DFT results

TiCu(11-20) slab (P-6m2), 8.1-Å-thick slab / DFT (PBE) / surface energy: 1.51 J/m²
Sc4CdPb(11-20) slab (P-6m2), 5.0-Å-thick slab / DFT (PBEsol) / mean distance to the nearest neighbour: 3.000 Å / distance between the film's outermost nuclei: 3.054 Å / shortest distance between two atoms: 2.945 Å
Zr2HfSnTe8 (P2/m), sheet, 2 layers / PBE+D3(BJ) / work function: 5.07 eV
HfTa4C5 (R-3m), neutral vacant hafnium site (VHf), supercell size: 40 atoms / DFT (r2SCAN) / density of states within about 0.4 eV of the Fermi level: 0.265 states/eV per atom
Ti3CN2 (Immm), (010) surface, 4.2 Å film / optB88-vdW / density of states within about 0.2 eV of the Fermi level: 0.445 states/eV per atom
TiNbMo2 (Imm2), (010) surface, 8.8 Å film / WC (remark: doubtful: it includes the strain energy of another functional's geometry) / surface energy: 2.62 J/m²
HfTiSi2(110) slab (P2_1/m), 15.1-Å-thick slab / DFT (PBE) / surface energy: 2.08 J/m²
VPO5 (C2/m), Sn substituting for P, 1 in 4 / DFT (PBE) (remark: doubtful: the moment doesn't fit the electron count, so bands are partly filled on this k-mesh) / net spin moment of the cell: 0.720 μB / largest spin moment on one atom: 0.088 μB
NiCuAl2(110) slab (P4/mmm), 6.1-Å-thick slab / DFT (PBE) / work function: 4.60 eV
Sc2TiSiO7(010) slab (Cm), 4.3-Å-thick slab / DFT (PBE) / ionization potential: 5.30 eV
Hf3ZrO8 (Pmm2), neutral vacant oxygen site (VO) (site 6 of 6), 24-atom supercell, referenced to the pure elements / DFT-LDA (remark: doubtful: it includes the strain energy of another functional's geometry) / formation energy: 6.80 eV
In4AlP5 (I-4), (100) surface, 13.9 Å film / PBE+D3(BJ) / electron affinity: 3.35 eV
WP2 (Cmc21), (010) surface, 11.1 Å film / SevenNet-0 (machine-learned potential) / surface energy: 0.69 J/m²
chalcopyrite CuGaS2, neutral hydrogen interstitial defect (H_i), supercell size: 32 atoms / rSCAN / largest spin moment on one atom: 0.204 μB
PbSnSb2(11-20) slab (P-6m2), 10.3-Å-thick slab / MACE-MPA-0 (machine-learned potential) / surface energy: 0.21 J/m²
Cs2Te3 (Cmc2_1) / DFT (PBE) / mean electron effective mass: 0.49 electron masses